Simulation summary

Task: estimate the harmonic transition-state theory on r2SCAN+rVV10//rev-vdW-DF2 result for dissociation of adsorbed CH2CHNCH2 into CH2NCHCH* and H* on Al-terminated Ni2Al3(10-11) (remark: the same calculation in rev-vdW-DF2 missed its lab check on barriers).
Answer: log10 of the forward rate constant in s⁻¹ (200 °C) -0.8, log10 of the forward rate constant in s⁻¹ (300 °C) 1.6, log10 of the forward rate constant in s⁻¹ (400 °C) 3.3, log10 of the backward rate constant in s⁻¹ (300 °C, per site at unit coverages) 3.1 and log10 of the reaction probability per collision from the gas (300 °C) 0.0

Task: estimate the HSE06 result for a scandium dopant on a hafnium site paired with a strontium dopant on a hafnium site in HZO (HfZrO4) in Pc (ordered alloy, lowest-energy configuration for each charge state) (remark: the pair may not be bound; not checked against measurements).
Answer: lowest principal value of the elastic dipole (positive if it expands the crystal) (charge -3, Fermi level at the valence band top) 13.5 eV, middle principal value of the elastic dipole (positive if it expands the crystal) (charge -3, Fermi level at the valence band top) 24.2 eV and highest principal value of the elastic dipole (positive if it expands the crystal) (charge -3, Fermi level at the valence band top) 30.6 eV

Q: What does rev-vdW-DF2//r2SCAN+rVV10 give for the etch step (*Si)3Si(OH) + HCl(g) → (*Si)2SiCl(OH) + *SiH (HCl breaking the Si-Si back bond) on OH-functionalized silicon (111) with a single Si-OH bond at each outermost atom (periodic slab with a lateral area of 1.15 nm²) (remark: r2SCAN+rVV10 missed its lab check on barriers; a higher saddle may lie on the way; a lower path may exist; the saddle covers only a later part of the step; the saddle covers only part of the step)?
A: The reverse barrier is 0.98 eV.

Task: estimate the PBEsol result for wurtzite-structure AlN containing 16.7 at.% calcium and 16.7 at.% hafnium relative to total cations ((0001) thin film, in-plane biaxial strain +3%, one Al32Ca8Hf8N48 quasirandom supercell, homogeneous ferroelectric switching along the path through the planar h-BN-like configuration) (remark: the same calculation in r2SCAN+rVV10 missed its lab check; real films switch at far lower fields).
Answer: intrinsic coercive field from the path's steepest slope (forward) 13.8 MV/cm and intrinsic coercive field from the path's steepest slope (backward) 13.7 MV/cm